First-principles data

Ba1 H1 Mg1 Sb1 [P3m1, No. 156] | r2SCAN+rVV10 | Pugh's ductility index (B/G) 1.40 | speed of sound (longitudinal) 3.96 km/s | speed of sound (transverse waves) 2.40 km/s | average sound velocity 2.65 km/s | Debye temperature θ$_{D}$ 268 K | minimum lattice thermal conductivity 0.56 W/(m K)
Ba2 Ca1 F6 [Immm, No. 71] | DFT (r2SCAN) | Pugh's ductility index (B/G) 2.71 | speed of sound (longitudinal) 4.73 km/s | speed of sound (transverse waves) 2.35 km/s | average sound velocity 2.64 km/s | Debye temperature θ$_{D}$ 302 K | minimum lattice thermal conductivity 0.78 W/(m K)
Al3 Cu1 Pd12 [P4/mmm, No. 123] | DFT (r2SCAN) | plasma frequency 4.09 eV | root-mean-square Fermi velocity 3.40 ×10⁵ m/s | product of resistivity and mean free path 12.2 ×10⁻¹⁶ Ω m² | minimum plasma frequency 3.66 eV | largest intraband plasma frequency 4.30 eV | best-axis ρλ 11.1 ×10⁻¹⁶ Ω m²
Ir3 Ni1 O6 [P2/m, No. 10] | r2SCAN+U | elastic shear modulus 87.3 GPa | E 233 GPa | Poisson's ratio (μ) 0.33 | calculated density 11 g/cc | inverse volume compressibility 230 GPa | universal elastic anisotropy (A$_{U}$) 1.0
Ag3 Sc1 [Pmmn, No. 59] | DFT (r2SCAN) | V$_{zz}$ at the Sc nucleus -0.67 ×10²¹ V/m² | Sc-site field-gradient asymmetry parameter 0.94 | absolute value of eQV_zz/h at the scandium nucleus 3.59 MHz | max. NQR freq. (Sc) 0.696 MHz
Co3 Sc1 Si2 [C2/m, No. 12] | DFT (r2SCAN) | electron occupation of the 3d subshell per scandium atom 1.9 | scandium 3d band centre (filled states only, Fermi level at zero) -2.27 eV | electron occupation of the 3d subshell per cobalt atom 8.0 | cobalt 3d band centre (filled states only, Fermi level at zero) -1.99 eV | electron occupation of the 3p subshell per silicon atom 3.1 | silicon 3p band centre (filled states only, Fermi level at zero) -3.82 eV
Cu5Au5In2 [C2/m] | DFT (r2SCAN) | Bader volume averaged over Cu sites 12.0 Å³ | Bader volume averaged over Au sites 19.6 Å³ | Bader volume averaged over In sites 15.5 Å³
Tl3RhO6 [R-3] | DFT (r2SCAN) | compression modulus 131 GPa
Au4 Bi1 In1 [Cmcm, No. 63] | DFT (r2SCAN) | CIELAB lightness 87 | CIELAB a* (+ red, − green) 2 | b* 3 | metric chroma C*$_{ab}$ 3
La2AgZn3Ge4 [P-4m2] | DFT (r2SCAN) (remark: metallic, and in good metals electrons carry most of the heat) | Pugh's ductility index (B/G) 2.06 | speed of sound (longitudinal) 4.34 km/s | speed of sound (transverse waves) 2.36 km/s | average sound velocity 2.63 km/s | Debye temperature θ$_{D}$ 288 K | minimum lattice thermal conductivity 0.68 W/(m K)
Al1 Ce1 K2 O12 Si4 [C2/c, No. 15] | r2SCAN+U | splitting between the top valence band and the next same-spin band 0.00 eV
F6 Nb1 Rb1 [R-3, No. 148] | DFT (r2SCAN) | m* of holes parallel to the (001) plane 22 m0 | hole eff. mass (c direction) 38 m0